First-principles data

r²SCAN run on F-43m SiGe host with tin incorporated at 3.12% of the silicon lattice positions (7.3×10²⁰ cm⁻³), ordered alloy, periodic array of neutral dopants, at the undoped r2SCAN lattice, no spin-orbit coupling (remark: not checked against measurements) finished: CBM-referenced L-valley energy of the dopant-free host = 0.421 eV, doping-induced change in the conduction valley offset E_L − E_c = 0.018 eV